DFT results

GGA-PBEsol gives neutral $\mathrm{H_{i}}$ in Ca$_{4}$Sb$_{2}$S (I-42d, tetragonal) (28-atom simulation cell, with respect to the elemental phases) a formation energy of 0.3 eV.
r²SCAN predicts that $\mathrm{Pd_{Ti}}$ in rocksalt titanium nitride (Fm-3m, cubic) (6.25% Pd doping) has a lattice constant a of 4.254 Å, a mean distance from the doped site to its 6 nearest neighbours of 2.244 Å and a change in volume per atom of 1.541 %.
SOGGA predicts that Te substituting for Cl (2-fold site) in a sheet of PuCl3 (1 in 24) (remark: doubtful) has a net spin moment of the cell of 39 μB.
MACE-MPA-0 (machine-learned potential) gives a neutral Se vacancy (site 3 of 4) in Nb2WReSe8 (Pmm2) (24-atom cell, from the pure elements) (remark: doubtful: it includes the strain energy of another functional's geometry) a formation energy of 2.2 eV.
DFT-LDA predicts that Ti$_{2}$V$_{3}$Si$_{4}$ (P2$_{1}$/c, monoclinic) has a density of states within about 0.4 eV of the Fermi level of 0.555 states/eV per atom.
DFT-LDA gives $\mathrm{Cd_{Al}}$ in Y$_{3}$AlC$_{3}$ (Pmma, orthorhombic) (1 out of 4) a density of states within about 0.4 eV of the Fermi level of 0.330 states/eV per atom.
SCAN+rVV10 predicts that neutral $\mathrm{Zn_{Te}}$ in Y$_{6}$ZnTe$_{2}$ (P-62m, hexagonal) (27-atom simulation cell, with respect to the elemental phases) (remark: doubtful: it includes the strain energy of another functional's geometry) has a formation energy of 2.7 eV.
PBEsol+U predicts that a (010)-oriented Na$_{2}$Cu$_{2}$ZrS$_{4}$ surface (C2/m, monoclinic) (3.7 Å thick film) (remark: doubtful: it includes the strain energy of another functional's geometry) has a surface energy of 0.4 J/m².
HSE predicts that W$_{4}$Mo$_{3}$ (C2/m, monoclinic) has a computed band gap of 0.0 eV.
r2SCAN+D3(BJ) gives a neutral Ir-on-Sn antisite in Sr5IrSnN2 (P4/mmm) (36-atom cell) (remark: not the ground state) a density of states within about 0.4 eV of the Fermi level of 0.352 states/eV per atom, a spin polarisation near the Fermi level of -7.36 %, a net spin moment of the cell of 9.43 μB and a largest spin moment on one atom of 0.778 μB.
r2SCAN+rVV10 predicts that $\mathrm{Mn_{Fe}}$ in FePd$_{6}$In (P4/mmm, tetragonal) (1 out of 4) (remark: doubtful: it includes the strain energy of another functional's geometry) has a substitution energy of -0.9 eV.
PET-OMAD-S (machine-learned potential) gives CaZnPH (R-3m, rhombohedral) a shear modulus (Hill average) of 49.02 GPa, a Young's modulus (Hill average) of 116.8 GPa, an elastic constant C11 of 142.2 GPa, an elastic constant C12 of 39.14 GPa, an elastic constant C13 of 24.49 GPa and an elastic constant C33 of 112.2 GPa.
GGA-PBEsol gives a (10-10)-oriented Ti$_{2}$Si surface (P-62m, hexagonal) (11.8 Å thick film) a surface energy of 2.6 J/m².
GGA-PBEsol predicts that a (100)-oriented TaMo$_{10}$ surface (C2/m, monoclinic) (16.8 Å thick film) has a density of states within about 0.2 eV of the Fermi level of 0.696 states/eV per atom.
HSE predicts that Al substituting for Si (6-fold site) in Sn2GeSi3N8 (C2/m) (1 in 6) (remark: doubtful: it includes the strain energy of another functional's geometry) has a substitution energy of 0.6 eV.
r²SCAN gives O substituting for N in Zr3GeN (Cmcm) (1 in 6) a density of states within about 0.4 eV of the Fermi level of 0.415 states/eV per atom.
r²SCAN predicts that Zn substituting for Cu in TiCoCuAl (F-43m) (1 in 8) has a lattice constant a of 5.888 Å, a mean distance from the doped site to its 8 nearest neighbours of 2.577 Å and a change in volume per atom of 0.455 %.
DFT-LDA gives NaCdPS$_{4}$ (I-4, tetragonal) an electron effective mass of 0.39 electron masses.
HSE predicts that a (110)-oriented aluminum selenide surface (Imm2, orthorhombic) (10.9 Å thick film) has a computed smallest direct gap of 3.070 eV. In the lab, bulk Al2Se3 (wurtzite, P63mc) shows a band gap of 3.1 eV (298 K).
r²SCAN predicts that neutral $\mathrm{v_{Ta}}$ (site 1 of 2) in Ti$_{3}$Ta$_{2}$Nb$_{2}$Ru$_{7}$ (Pm, monoclinic) (28-site supercell) has a density of states within about 0.4 eV of the Fermi level of 0.594 states/eV per atom.
GGA-PBEsol gives a (101)-oriented Ca$_{3}$Ag$_{2}$Zn surface (P4/mmm, tetragonal) (10.3 Å thick film) a surface energy of 0.9 J/m².
vdW-DF3-opt1 gives a (110)-oriented NiCuZnAl surface (F-43m, cubic) (4.1 Å thick film) a density of states within about 0.2 eV of the Fermi level of 0.585 states/eV per atom.
evGW0@r2SCAN gives $\mathrm{Co_{Ge}}$ in orthorhombic germanium selenide (1 out of 16) a computed widest gap near the Fermi level of 1.371 eV and a computed gap between filled and empty levels of 1.371 eV. Experimentally, undoped GeSe (orthorhombic, Pnma) has a band gap of 1.1 eV (indirect).
DFT-LDA predicts that a (11-20)-oriented Ga$_{4}$BP$_{5}$ surface (R3m, rhombohedral) (5.6 Å thick film) (remark: doubtful: it includes the strain energy of another functional's geometry) has a surface energy of 0.9 J/m².